| compound | system | theory | remark | result |
|---|---|---|---|---|
| amorphous In-Zn oxide (In:Zn = 1:2) | metal with the most spin at interstitial H (charge 0; with a neutral H atom or a hole on O) | LAK on r2SCAN geometries | a learned potential made the glass; the isotropic part lacks core polarization; such forms are almost never the stable ones; some sites aren't minima in HSE06; most sites ionize in HSE06 | isotropic ⁶⁷Zn hyperfine coupling (mean over 12 sites where that is Zn) -36.0 MHz; isotropic ⁶⁷Zn hyperfine coupling (lowest of 12 sites where that is Zn) -67.0 MHz; isotropic ⁶⁷Zn hyperfine coupling (highest of 12 sites where that is Zn) 4.0 MHz; scatter (1σ) of the isotropic ⁶⁷Zn hyperfine coupling (over 12 sites where that is Zn) 22 MHz |
| amorphous oxide of In and Zn in the atomic ratio 1:5 | Zn atom (neighbours O at 1.92, 1.99 and 1.99 Å; H at 1.78 Å; nearest metal Zn at 2.83 Å; 1.78 Å from the defect) at interstitial H (charge 0; as H on metal; nearest metals Zn at 1.6 Å, Zn at 1.8 Å, In at 2.7 Å, Zn at 2.9 Å and Zn at 2.9 Å) | r2SCAN | a learned potential made the glass; the structure isn't a minimum in HSE06; the isotropic part lacks core polarization; this form is never the stable one in HSE06 | isotropic ⁶⁷Zn hyperfine coupling constant -22.1 MHz; ⁶⁷Zn hyperfine principal value (smallest in magnitude) -10.3 MHz; principal value of A(⁶⁷Zn) with the second-largest magnitude -26.6 MHz; ⁶⁷Zn hyperfine tensor eigenvalue of greatest magnitude -29.4 MHz |
| non-crystalline InGaZnO$_4$ | Zn atom (neighbours O at 1.93, 1.95, 1.98 and 2.03 Å; H at 1.80 Å; nearest metal Ga at 2.74 Å; 1.8 Å from the defect) at interstitial H (charge 0; as H on metal; nearest metals Zn at 1.8 Å, Ga at 2.5 Å, Ga at 2.6 Å, Ga at 2.8 Å and Zn at 2.9 Å) | LAK on r2SCAN geometries | a learned potential made the glass; the structure isn't a minimum in HSE06; the isotropic part lacks core polarization; this form is never the stable one in HSE06 | isotropic ⁶⁷Zn hyperfine coupling constant -49.4 MHz; ⁶⁷Zn hyperfine principal value (smallest in magnitude) -31.8 MHz; principal value of A(⁶⁷Zn) with the second-largest magnitude -51.4 MHz; ⁶⁷Zn hyperfine tensor eigenvalue of greatest magnitude -65.0 MHz |
| amorphous In-Zn oxide (In:Zn = 1:3) | Zn atom (neighbours O at 1.91 and 1.94 Å; H at 1.67 and 1.70 Å; nearest metal Zn at 2.79 Å; 1.67 Å from the defect) at an O vacancy holding two H (charge +1; as two H on metals; the missing O was bonded to 4 Zn; nearest metals Zn at 1.7 Å, Zn at 2.0 Å, Zn at 2.5 Å, Zn at 3.2 Å and Zn at 3.5 Å) | LAK on r2SCAN geometries | a learned potential made the glass; the structure isn't a minimum in HSE06; the isotropic part lacks core polarization; this form is never the stable one in HSE06 | isotropic ⁶⁷Zn hyperfine coupling constant -4.9 MHz; ⁶⁷Zn hyperfine principal value (smallest in magnitude) 11.4 MHz; principal value of A(⁶⁷Zn) with the second-largest magnitude -11.7 MHz; ⁶⁷Zn hyperfine tensor eigenvalue of greatest magnitude -14.5 MHz |